DFT results

| Formula | Space group | System | Theory | Remark | Electron mobility (μe) of the cell's absorber [cm2/V·s] | Hole drift mobility in the PV cell [cm2/V·s] |
|---|---|---|---|---|---|---|
| TeS7 | P21/c | light: 450, lifetime: 1, gap: HSE06, bands: semilocal | AMSET (on r2SCAN's bands) | - | 15.9 | 4.5 |
| orthorhombic lead monoxide | - | light: 405, lifetime: 1, gap: HSE06, bands: semilocal, shift: -0.25 | AMSET (on r2SCAN's bands) | with an input set by hand | 71.8 | 2.4 |